DFT results

Within r²SCAN, ScY₃P₄ (R3m) is found to have a volume of 23.8 Å3/atom.
Within r²SCAN, PbTl₅Si₃ (P2₁/m) is found to have a volume of 27.0 Å3/atom.
Within rev-vdW-DF2, Hf3Te7 (R-3) (no spin) is found to have a volume of 31.5 Å3/atom.
RuLaF₇ (Cmmm) was studied in r2SCAN+rVV10, where its volume equals 15.7 Å3/atom.
Sc₂SbTe₅ (P2/m) was studied in r2SCAN+rVV10, where its volume equals 31.1 Å3/atom.
NbGaO₂ (P2₁) was studied in r²SCAN, where its volume equals 14.4 Å3/atom.
RuScAu₂O₆ (Pc) was studied in r²SCAN, where its volume equals 13.2 Å3/atom.
Within r²SCAN, Pd₃Ni₅ (P4/mmm) is found to have a volume of 12.3 Å3/atom.
Within GGA-PBEsol, Fe₂YGe₂ (I4/mmm) is found to have a volume of 15.6 Å3/atom.
Within r²SCAN, Ta₄Al₅O₉ (P-3) (NM calculation) is found to have a volume of 10.6 Å3/atom.
TiMnCu₂O₆ (P2₁/m) was studied in r2SCAN+U, where its volume equals 10.4 Å3/atom.
CoGeNS2 (C2/m) was studied in r2SCAN+rVV10, where its volume equals 14.0 Å3/atom.
Within r²SCAN, TaRuAs (Pnma) is found to have a volume of 15.2 Å3/atom.
Ru₂CaO₅ (Pnma) (NM calculation) was studied in r²SCAN, where its volume equals 11.1 Å3/atom.
Ni₃WP₅ (Pmn2₁) was studied in r2SCAN+rVV10, where its volume equals 13.6 Å3/atom.
Nb2C (Pnma) was studied in r²SCAN, where its volume equals 14.1 Å3/atom.